Simulation summary

1. HfZrO4 (space group No. 2), Rh(Hf) center, atomically ordered alloy: r²SCAN (remark: this charge state isn't settled) net atomic charge of Rh from Bader analysis, defect charge state +4 1.97 e
2. hexagonal CdS, Rh(Cd) center: r²SCAN+rVV10 net atomic charge of Rh from Bader analysis, defect charge state +2 0.66 e, net atomic charge of Rh from Bader analysis, defect charge state +1 0.65 e, net atomic charge of Rh from Bader analysis, defect charge state 0 0.62 e
3. 2H-MoSe2, Rh(Mo) center: r²SCAN+rVV10 (remark: this charge state isn't settled) net atomic charge of Rh from Bader analysis, defect charge state +2 0.18 e, net atomic charge of Rh from Bader analysis, defect charge state +1 0.16 e, net atomic charge of Rh from Bader analysis, defect charge state -2 0.12 e